CsCl-type ScCd, external pressure of 1 GPa; r²SCAN; bulk modulus B 78 GPa
ordered Mg0.4Zn0.6O [R3m, rhombohedral]; MACE-MPA-0 (machine-learned potential); bulk modulus B 125 GPa
Al2 In3 N6 Sc1 [P31m, trigonal]; PET-MAD-S 1.6 (machine-learned potential); bulk modulus B 163 GPa
scandium tantalate (ScTaO4) [Cmmm, orthorhombic]; MACE-MPA-0 (machine-learned potential); bulk modulus B 187 GPa